Simulation summary

Ba2Sb (space group I4/mmm) was studied in PET-OMAD-S (machine-learned potential), where its V/N equals 41.2 Å³/atom.
Within DFT (LDA), CsSrBr3 (space group Pnma) is found to have a V/N of 36.5 Å³/atom.